DFT results

According to r2SCAN with half a core hole, an O atom (neighbours Ga at 1.84 Å (which has 4 O), Zn at 1.94 Å (4 O), In at 2.14 Å (5 O)) in InGaZnO4 (amorphous, low density, 4.75 g/cm³) (defect-free, melt-quenched sample 1, broadened by 1 eV, energy scale aligned to the experimental peak of ZnO) (remark: such values missed their lab check; a learned potential made the glass) has an E_peak (O K-edge XAS, peak 5 of 5) of 546.0 eV.